Within r2SCAN with the coupling to phonons, Zr₂CN (No. 166) is found to have a Sommerfeld coefficient γ in r2SCAN of 3.50 mJ/(mol K²).